{"formula": "wurtzite HgTe", "xc": "r2SCAN meta-GGA", "a-axis lattice constant [Å]": 4.644, "lattice parameter c [Å]": 7.629, "density [g cm⁻³]": 7.649, "average nearest-neighbor distance [Å]": 2.848, "mean Hg–neighbor distance (4 nearest neighbors) [Å]": 2.850, "measured": "HgTe (F-43m): density 8.17 g/cm³"}
{"formula": "ScPt6Zn", "sg": "P4/mmm", "xc": "r2SCAN meta-GGA", "a-axis lattice constant [Å]": 3.943, "lattice parameter c [Å]": 7.843}
{"formula": "monoclinic Zn2SiF8", "sg": "C2/m", "xc": "DFT (PBEsol)", "a-axis lattice constant [Å]": 8.741, "unit cell dimension b [Å]": 6.494, "lattice parameter c [Å]": 4.235}
{"formula": "tetragonal Mg3Ba4", "sg": "I4/mmm", "xc": "DFT (PBEsol)", "a-axis lattice constant [Å]": 4.210, "lattice parameter c [Å]": 33.63, "density [g cm⁻³]": 3.467, "average nearest-neighbor distance [Å]": 3.541, "minimum distance between any two atoms [Å]": 3.295}